First-principles data

crystal; symmetry; system; method; result
ZrW₃Zn; #129; (001) surface plane; r2SCAN; surface energy 1.23 J/m²
Cd₅Be₂O₇; #5; -; r2SCAN; bulk modulus 128 GPa
Ba₃SrRu₂O₉; #194; (101̄1) surface plane; r2SCAN; ionization energy 3.00 eV
Rh₃Cu₂Al₄; #139; -; revTPSS; magnetic moment 0.00 μB per atom